| Compound | Space group | System | Functional | Result | experimental value |
|---|---|---|---|---|---|
| rock-salt silver fluoride | Fm-3m, no. 225 | - | GGA-PBEsol | density 7.255 g cm⁻³; average nearest-neighbor distance 2.440 Å; length of lattice vector a 4.879 Å; average distance from the Ag site to its 6 nearest neighbors 2.440 Å | density 7.076 g/cm³ (293 K), a = 4.92 Å (rocksalt, 298 K) |
| Hf1 O6 Sr2 Ti1 | Fm-3m, no. 225 | ε_biax = +2% in the (001) plane | GGA-PBEsol | density 6.279 g cm⁻³; average nearest-neighbor distance 2.145 Å; smallest first-neighbour distance of strontium 2.842 Å; maximum first-shell Sr–neighbour separation r_max 2.883 Å; out-of-plane strain normal to (001) -0.962 % | - |
| Zr2CH | R-3m, no. 166 | - | GGA-PBEsol | density 6.542 g cm⁻³; average nearest-neighbor distance 2.292 Å; length of lattice vector a 3.311 Å; average distance from the Zr site to its 6 nearest neighbors 2.317 Å | - |
| Al3 In1 N4 | Pm-3m, no. 221 | - | GGA-PBEsol | density 5.439 g cm⁻³; average nearest-neighbor distance 2.126 Å; length of lattice vector a 4.252 Å; average distance from the N site to its 6 nearest neighbors 2.126 Å | - |